Compound  System  Functional  Remark  ¹⁷O QCC (C_Q) [MHz]
amorphous form of InGaZnO4  O atom (bonded to 2 Ga and 2 Zn at 1.87 to 2.06 Å), defect-free, quenched sample 8  HSE06 on r²SCAN geometries  such values missed their lab check; a learned potential made the glass; the sign means little, as η is near 1  -2.71